{"compound": "Zn5Cd3Se4Te4", "space_group": "R3m, #160", "system": "-0.75% axial strain in the [0001] direction", "method": "Stillinger-Weber (force field)", "strain energy per atom [meV atom⁻¹]": 0.366, "uniaxial stress (+ tensile, − compressive) [GPa]": -0.565}